| Crystal | System | Theory | Remark | Result |
|---|---|---|---|---|
| gas-phase reaction Mn(EtCp)2 + HF → Mn(EtCp)F + EtCpH | - | PBE0-D3(BJ) | a ground state's spin is unsure | magnitude of the transition state's imaginary frequency 794 cm-1; F-H distance in the transition state (breaking bond) 1.127 Å; Mn-C distance in the transition state (breaking bond) 2.888 Å; C-H distance in the transition state (forming bond) 1.408 Å; Mn-F distance in the transition state (forming bond) 1.999 Å |
| Ga-Zn-O in the amorphous phase (Ga:Zn at. ratio 5:1) | Ga atom (neighbours O at 1.90, 1.90, 1.97 and 2.09 Å; H at 1.56 Å; nearest metal Ga at 2.92 Å; 1.56 Å from the defect) at interstitial H (charge -1; as H on metal; nearest metals Ga at 1.6 Å, Ga at 2.5 Å, Ga at 2.8 Å, Ga at 3.0 Å and Ga at 3.3 Å) | r²SCAN | not checked against measurements; a learned potential made the glass; usually not the lowest form at this charge; without the cell's charged background, about 0.2 eV higher per unit of positive charge; with the core hole its sign may differ | initial-state Ga 1s binding-energy shift (relative to its element's mean in the defect-free film) -0.53 eV; initial-state Ga 1s binding-energy shift (relative to the same atom without the defect) -0.72 eV |
| N dangling bond (backed by two Ga and one Al) near the interface of Si3N4 on the polar faces of Al0.25Ga0.75N | 0.9 Å into the Al0.25Ga0.75N from interface 2, the N face, (000-1), of Al0.25Ga0.75N against Si3N4, total charge 0, reaction: N• + H2 → N-H + H | HISS | one path at one site in one model; the released atom ends up bonded, not free; an end point may not be fully relaxed; more than one step, with one saddle converged; not checked against measurements | forward barrier 0.35 eV |
| tetragonal TiH2 | r²SCAN geometry | r²SCAN | - | ballistic conductance per area (across the (001) plane) 0.506 ×10¹⁵ S/m²; ballistic conductance per area (across the (100) plane) 0.483 ×10¹⁵ S/m²; ballistic conductance per area (across the (110) plane) 0.461 ×10¹⁵ S/m²; ballistic conductance per area (across the (101) plane) 0.491 ×10¹⁵ S/m²; ballistic conductance per area (across the (111) plane) 0.482 ×10¹⁵ S/m² |